Simulation summary

r2SCAN meta-GGA predicts that MoPt₂O₄ (space group R3̄m) has a bulk modulus B_0 of 107 GPa.

r2SCAN meta-GGA gives TaDyB₄(0001) surface (space group P6/mmm) a workfunction of 3.4 eV.

r2SCAN meta-GGA gives W₈Pr₄Si₈C₃ (space group P4/mmm) a crystal density of 9.83 g/cm^3, an energy above the lowest-energy combination of other phases of 13 meV atom⁻¹ and a Fermi-level density of states of 0.40 per eV per atom.

r²SCAN+U gives Ni₃Hg₂TeO₈ (space group R3̄m) a crystal density of 7.90 g/cm^3 and an energy above the lowest-energy combination of other phases of 29 meV atom⁻¹.